Computed values

gas-phase dissociative ionization e⁻ + TeMePh → TeMe + Ph⁺ + 2 e⁻ by B2GP-PLYP-D3(BJ)//ωB97X-D3(BJ) (remark: not checked against measurements) -> thermochemical threshold E<sub>th</sub>(0 K) 10.89 eV
gas-phase dissociative ionization e⁻ + Te(tBu)Cl → Te(tBu) + Cl⁺ + 2 e⁻ by r2SCAN-D4//ωB97X-D3(BJ) (remark: not checked against measurements) -> thermochemical threshold E<sub>th</sub>(0 K) 15.77 eV
reaction Ta(SH)<sub>5</sub>(g) + e⁻ → Ta(SH)<sub>4</sub>⁺(g) + SH⁻(g) + e⁻ by CCSD(T)//ωB97X-D3(BJ) (remark: not checked against measurements) -> thermochemical threshold E<sub>th</sub>(0 K) 7.15 eV
gas-phase ion-pair formation e⁻ + CoCp(CO)(OH2) → CoCp(CO)⁻ + H2O⁺ + e⁻ by r2SCAN-D4//ωB97X-D3(BJ) (remark: not checked against measurements; a ground state's spin is unsure) -> thermochemical threshold E<sub>th</sub>(0 K) 11.59 eV